Computed values

DFT-r2SCAN gives SnAgF6 in P-1 (remark: the magnetic order is undecided) a net spin moment of 0.12 μ_B/atom. DFT-r2SCAN predicts that Sn2MnLu2 in C2/m has a net spin moment of 0.00 μ_B/atom. DFT-r2SCAN predicts that Sn3Ti2 in Cmce has a net spin moment of 0.00 μ_B/atom. r2SCAN+rVV10 predicts that RuLuGe in Pnma has a net spin moment of 0.00 μ_B/atom. DFT-r2SCAN gives Al6Ni4Nd in P-6m2 (remark: 4f moments left out) a net spin moment of 0.00 μ_B/atom. DFT-r2SCAN gives Mg3BN3 in P63/mmc a net spin moment of 0.00 μ_B/atom. r2SCAN+rVV10 predicts that vacancy-ordered double perovskite Cs2TeBr6 in Fm-3m has a net spin moment of 0.00 μ_B/atom. r2SCAN+rVV10 gives Cu2RbBr3 in Cmcm a net spin moment of 0.00 μ_B/atom. DFT-r2SCAN predicts that MgLiN in Pnma has a net spin moment of 0.00 μ_B/atom. DFT-r2SCAN predicts that Au3Pd2 in Cmcm has a net spin moment of 0.00 μ_B/atom. DFT-HSE06 gives AgCuAl2S4 in I-42m a net spin moment of 0.00 μ_B/atom. r2SCAN+rVV10 gives GaAsSe in Pnma a net spin moment of 0.00 μ_B/atom. DFT-PBEsol gives MoSc2 in P4/nmm a net spin moment of 0.00 μ_B/atom. r2SCAN+U predicts that cryolite-type CrNa3F6 (remark: the magnetic order is undecided) has a net spin moment of 0.30 μ_B/atom. r2SCAN+rVV10 gives SnCa4S5 in I4/mmm a net spin moment of 0.00 μ_B/atom. DFT-HSE06 predicts that Bi6NpO12 in R-3 (remark: the magnetic order is undecided) has a net spin moment of 0.05 μ_B/atom. DFT-r2SCAN predicts that Bi2LuO4Br in P4/mmm has a net spin moment of 0.00 μ_B/atom. DFT-r2SCAN predicts that Al2CaO4 in P21/m has a net spin moment of 0.00 μ_B/atom. HSEsol gives Li2SrP2 in I4/mmm a net spin moment of 0.00 μ_B/atom. r2SCAN+rVV10 gives Zn5Te4Se in P3m1 a net spin moment of 0.00 μ_B/atom. r2SCAN+rVV10 gives SnZnSrSe4 in I222 a net spin moment of 0.00 μ_B/atom. DFT-r2SCAN gives BaSb2Se4 in P21/c a net spin moment of 0.00 μ_B/atom. DFT-r2SCAN predicts that Ga5Au3Sr2 in Ibam has a net spin moment of 0.00 μ_B/atom. DFT-r2SCAN gives Fe5Mn in P4/mmm a net spin moment of 0.00 μ_B/atom.